DFT results

We ran revPBE on a 2D sheet of ordered GeAs0.5P0.5 and found that its E_mix (reference: GeP and GeAs sheets of the same type) is 4.748 meV/atom.